Simulation summary

crystal & space group & theory & result \\
\hline
NiAl3Ge3 & Cmcm & r²SCAN & heat of formation -0.2 eV/atom \\
ErFeZn2 & R3m & r²SCAN & average volume per atom 17 Å³/atom \\